{"compound": "LaLuCu₂O₂Se₂", "space_group": "P4mm, tetragonal", "method": "r2SCAN+D4", "remark": "without LO-TO splitting", "top optical phonon [cm-1]": 498}
{"compound": "Mg2CdZn2Te5", "space_group": "R3m", "method": "DFT-r2SCAN", "remark": "without LO-TO splitting", "top optical phonon [cm-1]": 286}